Calculated properties

gaseous AsMe2(NHMe), name: dimethyl(methylamino)arsine | CCSD(T)//ωB97X-D3(BJ) (remark: not checked against measurements) | vertical ionization energy 8.70 eV | IP_ad 7.63 eV
gas-phase reaction Mo(O)Me4 → Mo(O)Me3 + Me | PBE0-D3(BJ) | enthalpy of bond dissociation at 298 K 130.3 kJ mol⁻¹ | entropy change of the reaction at 298 K and 1 bar 180 J/(mol K)
2H-WS2 (P63/mmc) with P on 6.25% of the S sites (2.3×10²¹ cm⁻³), bulk layered crystal, periodic array of neutral dopants, at the undoped r2SCAN+rVV10 lattice, no spin-orbit coupling | TASK on r²SCAN+rVV10 geometries (remark: not checked against measurements) | depth of E_F below the valence-band edge for rigid undoped-host bands with the same hole count 0.754 eV | DOS(E_F) of the pristine host under equivalent rigid-band hole doping 9.5e+21 per eV per cm³
reduced-density amorphous InGaZnO4 (ρ = 5.53 g cm⁻³), O atom (bonded to 2 Ga; 3.48 Å from the defect) at interstitial H (charge -1; as H on metal; nearest metals Zn at 1.6 Å, Zn at 1.7 Å, In at 3.2 Å, In at 3.4 Å and Zn at 3.4 Å) | r²SCAN (remark: not checked against measurements; a learned potential made the glass; usually not the lowest form at this charge; without the cell's charged background, about 0.2 eV higher per unit of positive charge; with the core hole its sign may differ) | O 1s BE shift (initial state only) vs. mean O BE of the defect-free film -0.76 eV | initial-state chemical shift of the O 1s XPS binding energy from the same atom's defect-free value -0.02 eV
β-Si3N4(0001) with 6.0 NH2 and 6.0 NH per nm², band of the symmetric N-H stretch of weakly hydrogen-bonded NH2 bonded to Si (one mode per cell) at the reacting site after the step N-H* + SiH3(NiPr2) → N-SiH3* + HNiPr2, 1.5 nm² cell | r²SCAN+rVV10 (remark: the product may have lower forms) | d_avg of the bonds involved in the stretching mode 1.011 angstrom | bond-projected interatomic force constant in Cartesian coordinates 41.9 eV/Å² | H···N hydrogen-bond length 2.26 angstrom
cyclo[C(C(C)(CH3))CHCC(C)CHCH]* → cyclo[C(C(C)(CH2))CHCC(C)CHCH]* + H* on Ru(10-11) | rev-vdW-DF2 | d_TS(C-H), breaking bond 1.42 angstrom | modulus of the imaginary harmonic frequency of the transition structure on a rigid slab 778 cm^-1 | net adsorbate charge at the transition state from Bader analysis -1.75 e | zero-point energy correction to the forward activation energy -0.21 eV
bare Cu(111), tricarbonyl(2,3-dimethylbutadiene)ruthenium adsorbed on a full inhibitor layer of acetic acid (bound by AcOH → C2H3O2* + ½ H2; 6.7 per nm²), 1.48 nm² cell | r²SCAN+rVV10 (remark: not checked against measurements) | energy change on adsorption of the intact molecule (negative if bound) -0.44 eV
clean Si-Co-Si trilayer-terminated CoSi2(111), surface Co atom (bonded to 7 Si, and to W of the adsorbate; 0.2 Å below the adsorbate-free surface's top heavy atom) beside reacted WF6 (split into F5W (on Co and Si) and F (on Si)), surface coverage 0.91 nm⁻² | r²SCAN ΔSCF on r²SCAN+rVV10 geometries (remark: its lab check passed, but had no case like this; its calibration, in a metal, may not carry over; other products may be lower) | Co 2p3/2 core-electron binding energy (CEBE) from E_F on a scale anchored to one measured line 779.30 eV
MgO (magnesia), nitrogen-for-oxygen substitution, charge 0, spin 1/2, about D3d symmetry, nucleus: Mg with 5 O at 2.07 to 2.12 Å and 1 N at 2.14 Å, 2.14 Å from the atom with the most spin, mean of 6 alike | HSE06 (remark: the isotropic part lacks core polarization) | ²⁵Mg Fermi contact term a_iso -0.31 MHz | ²⁵Mg axial hyperfine parameter b (A∥ = a + 2b) -0.87 MHz
single gas-phase pair of neutral H and Se atoms, lowest state found, E(AB) − E(A) − E(B) | scalar-relativistic Hartree-Fock (remark: not checked against measurements) | interaction energy ΔE_int at 0.6 Å 48.78 eV | interaction energy ΔE_int at 0.7 Å 28.41 eV | interaction energy ΔE_int at 0.8 Å 15.82 eV | interaction energy ΔE_int at 0.9 Å 8.064 eV | interaction energy ΔE_int at 1 Å 3.344 eV | interaction energy ΔE_int at 1.1 Å 0.539 eV
the aqueous cleavage of the Si-Si bond of Si(SiH3)F2-SiH3 (a cluster model of silicon) by NH3, 3 further explicit waters, etchant at 1 mol/L, associative path | B3LYP-D4/C-PCM (remark: this method missed its lab check) | free-energy increase ΔG at 25 °C between the two states identified by ωB97M-V as setting the barrier 125.6 kJ mol⁻¹
4H-carborundum (P6_3mc), silicon vacancy complexed with carbon on the silicon site, 4H polytype, charge -3, spin 1/2, on the hexagonal site of Si and the quasi-cubic site of Si, about Cs symmetry, nucleus: C with 3 Si at 1.77 to 1.78 Å, 3.42 Å from the atom with the most spin, mean of 2 alike | DD-PBE0 on HSE06 geometries | A_iso(¹³C) 9.15 MHz | ¹³C anisotropic hyperfine parameter b (A∥ = a + 2b) 3.42 MHz | net spin within the atom's Voronoi cell 0.035 electrons